First-principles data

tetragonal MgMoRh2 in P4/mmm by HSE12s → electronic DOS in a window of about ±0.2 eV centered on the Fermi energy 0.489 states/eV per atom
AgSnP in R3m by PET-OMat-S+D3(BJ) (machine-learned potential) → formation energy from the elements 0.1 eV/atom
cubic IrNbPb in F-43m by r2SCANh → computed VBM–CBM gap 1.5 eV
GaAl2N2As in P21 by PET-OMAD-S (machine-learned potential) → Debye temperature Θ_D from the average sound velocity 559.6 K
hexagonal HfS2Te2W in P-6m2 by r2SCAN+rVV10 → wavenumber of the lowest-lying optical phonon at the Brillouin zone centre (negative if imaginary) 21.60 cm^-1
orthorhombic NbPd2 in Immm, -3% biaxial strain in the (100) plane, other dimensions held by PET-OMat-S (machine-learned potential) (remark: without LO-TO splitting) → highest optical phonon frequency at Γ 220 cm^-1
Zr3Ga in Pm-3n by LDA → formation energy from the elements -0.4 eV/atom
orthorhombic GeNi2Si in Pmn21 by LDA → electronic DOS in a window of about ±0.4 eV centered on the Fermi energy 0.304 states/eV per atom